Computed values

When ordered Sn₀.₅Si₀.₂₅Ge₀.₂₅ (#186) is calculated with MACE-MPA-0 (machine-learned potential), the shear modulus (Hill average) is 20.28 GPa, the Young's modulus (Hill average) is 53.87 GPa, the highest zone-centre vibration of the computed cell is 316.7 cm⁻¹, the energy of mixing from SnGe and SnSi in the P63/mmc structure is 7.179 meV/atom, the Poisson's ratio (Hill average) is 0.328 and the Vickers hardness (empirical estimate) is 3.063 GPa.

We ran PBEsol on a neutral Cu vacancy (site 2 of 3) in Pt6AuCu5 (Immm) (36-atom cell) and found that its density of states within about 0.4 eV of the Fermi level is 1.075 states/eV per atom.

When Sc₂Rh₅P₂ (#123) is calculated with rVV10, the density of states within about 0.4 eV of the Fermi level is 0.527 states/eV per atom.

We ran LDA on the (010) surface plane of InAlBP₃ (#44) (3.7 Å film) and found that its electron affinity is 3.95 eV.

When the (112̄0) surface plane of ordered Hf₀.₇₅Ti₀.₂₅P (#156) (7.2 Å film) is calculated with PBEsol, the surface energy is 1.92 J/m².

When La₆Sn₃O₂ (#139) is calculated with r2SCAN+D3(BJ), the formation energy is -1.72 eV per atom.

When neutral Oᵢ in Y₇Rh₃ (#186) (40-atom cell, Y-rich) is calculated with HSE06 (remark: doubtful: it includes the strain energy of another functional's geometry), the formation energy is -5.26 eV.

When W_Cr in CaCrNiAs₂ (#119) (1 in 5) is calculated with BEEF-vdW (remark: doubtful: it includes the strain energy of another functional's geometry), the substitution energy is 0.88 eV.

When CaPd12Sn3 (P4/mmm) is calculated with r²SCAN, the formation energy is -0.51 eV per atom.

When RuPd₃Si₃Ge (#6) is calculated with PBEsol, the density of states within about 0.4 eV of the Fermi level is 0.288 states/eV per atom and the energy of mixing from RuPd3Ge4 and RuPd3Si4 in the Pm structure is 13.51 meV/atom.

We ran HSE06 on NaH₃PNO₃ (#173) and found that its calculated widest gap near the Fermi level is 7.013 eV and its calculated gap between filled and empty levels is 7.013 eV.

When the (010) surface of EuCl2 (Pnma) (4.4 Å film) is calculated with HSE06, the calculated band gap is 3.63 eV.

When V3CrRu4 (Im-3m) is calculated with SevenNet-l3i5 (machine-learned potential), the volume is 13.6 Å³ per atom.

We ran MACE-MPA-0+D3(BJ) (machine-learned potential) on the (100) surface of Li2AgAsS4 (I-42m) (13.9 Å film) and found that its surface energy is 0.70 J/m².

We ran r²SCAN on a (101) film of Co₃Ni₂Al₅ (about 11 Å thick ({510} on the underlying cubic axes), with In for the outermost Al) and found that its density of states within about 0.2 eV of the Fermi level is 0.412 states/eV per atom, its spin polarisation near the Fermi level is 2.85 % and its largest spin moment on one atom is 1.765 μB.

When N_C (site 8 of 8) in ordered Hf₀.₅Ti₀.₅C (#160) (12.5% N) is calculated with optB88-vdW, the density of states within about 0.4 eV of the Fermi level is 0.182 states/eV per atom.